Computed values

- rutile SnO2 (P42/mnm), C_{O} center, net spin 1 μB at charge +3 and 0 μB at charge +2: r2SCAN meta-GGA (remark: it has rearranged away from the named sites; the same atoms are lower as another defect; one vibration describes it poorly; such barriers missed their lab check, and real ones can be far lower) E_b,p (classical, CC diagram, q = +2 before capture) 0.35 eV
- bare hexagonal La2O3(0001) after exchange of 7.5 O/nm², each for 2 Cl, removal of one surface atom as LaCl3(g), 1.20 nm² cell: rev-vdW-DF2//r²SCAN+rVV10 (remark: not checked against measurements; a rebuilt layer, which a real surface needn't reach; an upper bound) minimum removal energy over the sites sampled, any ligands coming from the surface 4.82 eV
- *CH3N(CH3)CH2CH2NCH2 → *CH3N(CH3)CH2CH2NCH + *H on Ni2Al3(10-11) (Al-terminated): rev-vdW-DF2 stretched C-H bond length in the TS geometry (bond breaking) 1.68 Å, ν_imag of the transition state (magnitude, slab frozen) 766 1/cm, Bader charge on the adsorbate in the transition state (net) -1.70 e, ZPE correction to E_a,fwd -0.14 eV
- clean monoclinic HfO2(001), ordered monolayer of the sulfonic acid C10H5F17O3S (R-SO3H → RSO3* + H*, R = 1H,1H,2H,2H-perfluorodecyl, H* on a surface anion), 2.53 molecules per nm², 2 per cell: optB88-vdW on rev-vdW-DF2 geometries (remark: not checked against measurements; the surface may rebuild to a lower form; includes a rearrangement of the surface) energy of reaction per attached molecule starting from the unfunctionalised substrate and the gas (negative if downhill) -4.23 eV
- alpha-Al2O3, nearest-neighbor Ca_{Al}–Si_{Al} pair, in its lowest form at each charge: r2SCAN meta-GGA (remark: not checked against measurements) relaxation volume at charge -2, Fermi level at the top of the valence band 21.9 Å3, relaxation volume ΔV_rel of the -2 charge state, Fermi energy at the conduction band edge 6.0 Å3, change in formation energy per unit tensile biaxial strain in the (001) plane for charge state -2 with the Fermi level at the valence band maximum -848 meV/%, rate of change of the formation energy with uniaxial-stress tensile strain along [100], q = -2, Fermi energy at the valence band edge, lowest value over orientations -327 meV/%, formation energy change per unit tensile strain under [100] uniaxial stress, highest value over orientations, q = -2, E_F at the valence band maximum -281 meV/%
- amorphous In-Ga oxide (In:Ga = 1:1), O atom (bonded to 2 In and 1 Ga at 1.80 to 2.10 Å), defect-free, quenched sample 6: LAK on r²SCAN geometries (remark: such values missed their lab check; a learned potential made the glass) ¹⁷O C_Q 3.48 MHz
- rock salt MgO, nearest-neighbor Ti_{Mg}–V_{Mg} pair, charge +2, spin 1, about C2v symmetry, nucleus: O with 6 Mg at 2.07 to 2.13 Å, 2.96 Å from the atom with the most spin, mean of 2 alike: r²SCAN on HSE06 geometries (remark: HSE06, which gave the structure, may spread the hole too far) ¹⁷O quadrupole coupling constant -0.56 MHz, net spin within the atom's Voronoi cell 0.029 electrons
- bare β-Si3N4(0001), C atom (bonded to 3 H and C; 2.0 Å above the adsorbate-free surface's top heavy atom; one of 2 alike) of intact adsorbed AlEt3, coverage 0.67 per nm²: PBEsol ΔSCF on r²SCAN+rVV10 geometries (remark: its lab check passed, but had no case like this; the surface is metastable, as it has a lower form; at best metastable, as a reacted form is lower) E_B(C 1s) (adsorbate-free surface E_vac = 0, calibrated to one experimental line) 290.83 eV